Calculated properties

CaAgVO4 (#63) by DFT (r2SCAN) -> magnetization M 0.00 μ_B/atom
Sr2BiTaO6 (#12) by DFT (r2SCAN) -> magnetization M 0.00 μ_B/atom
Na3AuTe2 (R-3c) by r2SCAN+rVV10 -> magnetization M 0.00 μ_B/atom
KLi3Nb4O12 (R3) by r2SCAN+rVV10 -> magnetization M 0.00 μ_B/atom
BaTa2O6 (Pbam) by DFT (r2SCAN) -> magnetization M 0.00 μ_B/atom
Li2CrO4 (#148) by DFT (r2SCAN) -> magnetization M 0.00 μ_B/atom
Bi4BrCl3 (Cm) by r2SCAN+D4 -> magnetization M 0.00 μ_B/atom
Y2AsTeS2 (P-4m2) by r2SCAN+rVV10 -> magnetization M 0.00 μ_B/atom
Y2(CO3)3 (#8) by hybrid DFT (HSE06) -> magnetization M 0.00 μ_B/atom
Y2C2HBr (#8) by r2SCAN+rVV10 -> magnetization M 0.00 μ_B/atom
KLi5Sb2 (R-3m) by DFT (r2SCAN) -> magnetization M 0.00 μ_B/atom
Bi2WSiO8 (#82) by DFT (r2SCAN) -> magnetization M 0.00 μ_B/atom
LaOsPtSi2 (#119) by r2SCAN+rVV10 -> magnetization M 0.00 μ_B/atom
PdCd2 (#62) by DFT (r2SCAN) -> magnetization M 0.00 μ_B/atom
RbHg(NO2)3 (#146) by DFT (r2SCAN) -> magnetization M 0.00 μ_B/atom
BaCuSi2O6 (#47) by DFT (r2SCAN) (remark: the magnetic order is undecided) -> magnetization M 0.10 μ_B/atom